crystal & space group & case & method & remark & result \\
\hline
LaZn intermetallic & Pm-3m, no. 221 & constrained to the YZn lattice & DFT-PBEsol & - & avg. NN distance r$_{NN}$ 3.050 Å; ⟨d$_{NN}$⟩ (La site, 8-fold coordination) 3.050 Å \\
Pd$_{5}$CuSn$_{6}$ intermetallic & P-3m1, no. 164 & constrained to the Au$_{5}$CuSn$_{6}$ lattice & DFT (LDA) & - & avg. NN distance r$_{NN}$ 2.734 Å; ⟨d$_{NN}$⟩ (Pd site, 8-fold coordination) 2.786 Å \\
Cr$_{5}$P$_{4}$I$_{4}$ & P3m1, no. 156 & +3% equibiaxial strain in (0001), other strain components zero & DFT-PBEsol & - & avg. NN distance r$_{NN}$ 2.476 Å; minimum distance from Cr to its nearest neighbors 2.330 Å; longest Cr bond length in the first coordination shell 2.766 Å \\
W$_{2}$CrO$_{9}$ (tungsten chromium oxide) & P-3m1, no. 164 & constrained to the W$_{2}$MoO$_{9}$ lattice & DFT-PBEsol & - & avg. NN distance r$_{NN}$ 1.880 Å; ⟨d$_{NN}$⟩ (Cr site, 6-fold coordination) 1.845 Å \\
SnMoS$_{2}$Se$_{2}$ & P-6m2, no. 187 & +3% equibiaxial strain in (0001), other strain components zero & rev-vdW-DF2 & - & avg. NN distance r$_{NN}$ 2.615 Å; minimum distance from Sn to its nearest neighbors 2.625 Å; longest Sn bond length in the first coordination shell 2.625 Å \\
AgAsO$_{3}$ & C2/c, no. 15 & constrained to the AgVO$_{3}$ lattice & DFT-PBE & - & avg. NN distance r$_{NN}$ 1.823 Å; ⟨d$_{NN}$⟩ (As site, 4-fold coordination) 1.748 Å \\
magnesium silicon nitride & P-6m2, no. 187 & constrained to the MgGeN$_{2}$ lattice & DFT-PBE & - & avg. NN distance r$_{NN}$ 2.043 Å; ⟨d$_{NN}$⟩ (Si site, 5-fold coordination) 2.062 Å \\
silver monofluoride & Fm-3m, no. 225 & constrained to the NaF lattice & DFT (LDA) & - & avg. NN distance r$_{NN}$ 2.262 Å; ⟨d$_{NN}$⟩ (Ag site, 6-fold coordination) 2.262 Å \\
YAlN2 & R-3m & on the lattice of ScAlN2 & DFT-PBE & - & avg. NN distance r$_{NN}$ 2.107 Å; ⟨d$_{NN}$⟩ (Y site, 6-fold coordination) 2.264 Å \\
lithium indium sulfide & Pna2$_{1}$, no. 33 & +2.25% shear deformation between [100] and [010] & DFT-PBE & - & avg. NN distance r$_{NN}$ 2.464 Å; minimum distance from S to its nearest neighbors 2.449 Å; longest S bond length in the first coordination shell 2.502 Å \\
Ti$_{4}$CN$_{3}$ & C2/m, no. 12 & under uniaxial strain of +1.6% in the [100] direction, other dimensions fixed & DFT-PBEsol & - & avg. NN distance r$_{NN}$ 2.114 Å; minimum distance from C to its nearest neighbors 2.106 Å; longest C bond length in the first coordination shell 2.119 Å \\
HfTi$_{2}$NbN$_{4}$ (hafnium titanium niobium nitride) & P4mm, no. 99 & +1.5% equibiaxial strain in (100), other strain components zero & DFT-PBEsol & - & avg. NN distance r$_{NN}$ 2.128 Å; minimum distance from Ti to its nearest neighbors 2.045 Å; longest Ti bond length in the first coordination shell 2.259 Å \\
HfZrVN$_{3}$ (hafnium zirconium vanadium nitride) & P3m1, no. 156 & +2.25% shear deformation between [11-20] and [0001] & DFT-r2SCAN & doubtful & avg. NN distance r$_{NN}$ 2.162 Å; minimum distance from Zr to its nearest neighbors 2.210 Å; longest Zr bond length in the first coordination shell 2.329 Å \\
Cu$_{3}$Se$_{2}$ (copper selenide) & P-42$_{1}$m, no. 113 & +2.25% shear deformation between [001] and [110] & DFT-PBEsol & - & avg. NN distance r$_{NN}$ 2.411 Å; minimum distance from Se to its nearest neighbors 2.387 Å; longest Se bond length in the first coordination shell 2.511 Å \\
NaO$_{4}$I & I4$_{1}$/a, no. 88 & under uniaxial strain of +2.4% in the [110] direction, other dimensions fixed & DFT (LDA) & - & avg. NN distance r$_{NN}$ 1.891 Å; minimum distance from I to its nearest neighbors 1.782 Å; longest I bond length in the first coordination shell 1.785 Å \\
InNO$_{4}$ & P3$_{2}$21, no. 154 & under uniaxial strain of -3% in the [11-20] direction, other dimensions fixed & DFT-PBE & - & avg. NN distance r$_{NN}$ 1.516 Å; minimum distance from N to its nearest neighbors 1.373 Å; longest N bond length in the first coordination shell 1.394 Å \\
BaCaTi$_{2}$O$_{6}$ (barium calcium titanium oxide) & P4/mmm, no. 123 & +4.5% equibiaxial strain in (001), other strain components zero & DFT-PBEsol & - & avg. NN distance r$_{NN}$ 2.154 Å; minimum distance from Ca to its nearest neighbors 2.759 Å; longest Ca bond length in the first coordination shell 2.895 Å \\
sodium tetrachloroindate & P3m1, no. 156 & constrained to the NaInBr$_{4}$ lattice & PBE+D3(BJ) & - & avg. NN distance r$_{NN}$ 2.804 Å; d$_{avg}$ (Cl site to first-shell neighbours) 2.902 Å \\
19H-carborundum & - & +2% equibiaxial strain in (10-10), other strain components zero & DFT-PBE & - & avg. NN distance r$_{NN}$ 1.911 Å; minimum distance from Si to its nearest neighbors 1.910 Å; longest Si bond length in the first coordination shell 1.942 Å \\
α-zirconium & - & +3% equibiaxial strain in (10-10), other strain components zero & DFT-PBE & - & avg. NN distance r$_{NN}$ 3.247 Å; minimum distance from Zr to its nearest neighbors 3.247 Å; longest Zr bond length in the first coordination shell 3.319 Å \\
TaNb$_{2}$AsO$_{10}$ & Pm, no. 6 & under uniaxial strain of -3% in the [010] direction, other dimensions fixed & DFT-r2SCAN & - & avg. NN distance r$_{NN}$ 1.814 Å; minimum distance from As to its nearest neighbors 1.651 Å; longest As bond length in the first coordination shell 1.921 Å \\
GaSbSeTe$_{2}$ & - & free-standing 2D crystal & DFT-PBE & - & avg. NN distance r$_{NN}$ 2.835 Å; thickness excluding van der Waals radii 6.834 Å; lattice parameter along the a axis 4.123 Å; ⟨d$_{NN}$⟩ (Ga site, 6-fold coordination) 2.894 Å \\
Al$_{4}$Sb$_{3}$Bi & P-4m2, no. 115 & constrained to the Ga$_{4}$Sb$_{3}$Bi lattice & DFT-PBE & - & avg. NN distance r$_{NN}$ 2.712 Å; ⟨d$_{NN}$⟩ (Al site, 4-fold coordination) 2.718 Å \\
Ba$_{2}$CuWO$_{6}$ (barium copper tungsten oxide) & Fm-3m, no. 225 & +2.4% shear deformation between [110] and [001] & DFT-PBEsol & - & avg. NN distance r$_{NN}$ 2.131 Å; minimum distance from W to its nearest neighbors 1.933 Å; longest W bond length in the first coordination shell 1.933 Å \\
TaMo$_{6}$ intermetallic & Fmmm, no. 69 & under uniaxial strain of +3% in the [010] direction, other dimensions fixed & DFT-PBE & - & avg. NN distance r$_{NN}$ 2.736 Å; minimum distance from Mo to its nearest neighbors 2.720 Å; longest Mo bond length in the first coordination shell 3.280 Å \\
bismuth selenide bromide & Pnma, no. 62 & under uniaxial strain of +1.6% in the [100] direction, other dimensions fixed & PBE+D3(BJ) & - & avg. NN distance r$_{NN}$ 2.860 Å; minimum distance from Br to its nearest neighbors 3.066 Å; longest Br bond length in the first coordination shell 3.066 Å \\
ZrTiS2Se2 & - & sheet, +2% uniaxial strain in its plane, at right angles to a shortest lattice vector, other dimensions held & DFT-PBEsol & - & avg. NN distance r$_{NN}$ 2.493 Å; thickness excluding van der Waals radii 3.131 Å; minimum distance from Se to its nearest neighbors 2.558 Å; longest Se bond length in the first coordination shell 2.677 Å \\
HfZr2TiSi4 & Pm & -3% biaxial strain in the (001) plane, other dimensions held & DFT-r2SCAN & - & avg. NN distance r$_{NN}$ 2.501 Å; minimum distance from Zr to its nearest neighbors 2.621 Å; longest Zr bond length in the first coordination shell 2.907 Å \\
TiPtSi$_{2}$ (titanium platinum silicide) & Pmmm, no. 47 & under uniaxial strain of -3.6% in the [010] direction, other dimensions fixed & DFT-PBEsol & - & avg. NN distance r$_{NN}$ 2.543 Å; minimum distance from Si to its nearest neighbors 2.543 Å; longest Si bond length in the first coordination shell 2.785 Å \\
Ga3AlP4 & P-4m2 & on the lattice of Ga3AlAs4 & DFT-PBE & - & avg. NN distance r$_{NN}$ 2.485 Å; ⟨d$_{NN}$⟩ (P site, 4-fold coordination) 2.487 Å \\
TaPtS4 & P2/m & on the lattice of TaPtSe4 & PBE+D3(BJ) & - & avg. NN distance r$_{NN}$ 2.451 Å; ⟨d$_{NN}$⟩ (S site, 3-fold coordination) 2.471 Å \\
CuNiO4 & - & sheet, +2% biaxial strain in its plane & DFT-PBEsol & - & avg. NN distance r$_{NN}$ 1.864 Å; thickness excluding van der Waals radii 1.920 Å; minimum distance from Ni to its nearest neighbors 1.851 Å; longest Ni bond length in the first coordination shell 1.867 Å \\